Simulation summary

| compound | space group | case | functional | result |
|---|---|---|---|---|
| α-quartz-type GaAsO4 | - | - | DD-r2SCANH with spin-orbit coupling | theoretical bandgap 7.4 eV |
| Mo2InCuO8 | C2/c | - | r²SCAN | theoretical bandgap 0.5 eV |
| SnPaSb | I4/mmm | - | r²SCAN | B_0 88 GPa |
| Ga6Ra5O14 | Cmc2_1 | - | HSE | magnetization M 0.0 μB per atom |
| CuSrP | P6_3/mmc | - | HSE | magnetization M 0.0 μB per atom |
| Mn16BiSi15O48 | P1 | - | r2SCAN+U | ΔE_f -2.6 eV/atom |
| TbNiGe2 | Cmcm | (110) surface, no spin | GGA-PBEsol | γ_surf 1.3 J/m² |
| Ba5B3O9F | Pnma | - | r²SCAN | ΔE_f -3.1 eV/atom |
| Pd6Ce3Sb5 | Pmmn | - | r²SCAN | crystal density 9.00 g/cm^3; energy relative to competing phases -16 meV per atom; E_coh per atom 4.46 eV/atom; DOS at E_F 0.56 per eV per atom |
| SnCdCu2SeS3 | Cm | neutral vacant Cu site, Cu-rich | r²SCAN | formation energy E_f 0.6 eV |
| InScTe3 | R3m | - | HSE | theoretical E_g (direct) 1.35 eV; theoretical band gap with SOC 0.74 eV |
| Fe8Li16B7CO32 | C2 | - | HSE | crystal density 3.20 g/cm^3; energy relative to competing phases 64 meV per atom |
| CuDyPbSe3 | Pnma | - | r²SCAN | ΔE_f -1.2 eV/atom |
| VZn7Cd24O32 | Cm | - | r²SCAN | cell volume per atom 15 Å³ per atom |
| Ba3Tl2O6 | I4/mmm | - | r²SCAN | crystal density 7.50 g/cm^3; energy relative to competing phases 7 meV per atom; E_coh per atom 4.43 eV/atom |
| Sc5ZrN4 | C2/m | (100) surface | RPBE | RPBE adsorption energy of N -3.36 eV |